Computed values

DFT (PBEsol) gives Mo5Nb (0 1 0) (Cmmm, No. 65) (film 8.9 angstroms in thickness) a mean NN distance of 2.660 Å, an extent of the slab's atomic coordinates along the surface normal of 6.822 Å and a smallest interatomic separation of 2.639 Å.
DFT (PBEsol) gives SnHfZn2O6 (0 1 0) (P2_1/c, No. 14) (film 10.7 angstroms in thickness) a mean NN distance of 1.976 Å, an extent of the slab's atomic coordinates along the surface normal of 10.54 Å and a smallest interatomic separation of 1.880 Å.
DFT (PBEsol) predicts that NbTiGe2 (0 1 0) (Cmmm, No. 65) (film 4.7 angstroms in thickness) has a mean NN distance of 2.604 Å, an extent of the slab's atomic coordinates along the surface normal of 2.323 Å and a smallest interatomic separation of 2.588 Å.
DFT (PBE) predicts that the (001) surface of Mo2CoS4 (C2/m) (16.1 Å film) has a mean NN distance of 2.282 Å, an extent of the slab's atomic coordinates along the surface normal of 15.27 Å and a smallest interatomic separation of 2.158 Å.
r2SCAN meta-GGA predicts that AlGaInAs3 (11-20) (P3m1, No. 156) (film 4.2 angstroms in thickness) has a mean NN distance of 2.430 Å, an extent of the slab's atomic coordinates along the surface normal of 2.831 Å and a smallest interatomic separation of 2.390 Å.
DFT (PBEsol) predicts that WTaO4 (1 0 0) (Cmmm, No. 65) (film 7.0 angstroms in thickness) has a mean NN distance of 1.957 Å, an extent of the slab's atomic coordinates along the surface normal of 6.853 Å and a smallest interatomic separation of 1.895 Å.
DFT (PBEsol) gives the (111) surface of L12 AuAg3 (Pm-3m) (9.4 Å film) a mean NN distance of 2.846 Å, an extent of the slab's atomic coordinates along the surface normal of 6.988 Å and a smallest interatomic separation of 2.839 Å.
DFT (PBEsol) predicts that Cs5ClBr4 (1 0 0) (I4/m, No. 87) (film 16.9 angstroms in thickness) has a mean NN distance of 3.473 Å, an extent of the slab's atomic coordinates along the surface normal of 15.96 Å and a smallest interatomic separation of 3.382 Å.